Calculated properties

PBEsol predicts that a (10-10)-cut slab of intermetallic CaPtAl (film thickness ~12 Å, plane indexed on the ordered lattice) (remark: doubtful) has an electronic density of states near the Fermi level (within about 0.2 eV) of 0.488 states/eV per atom.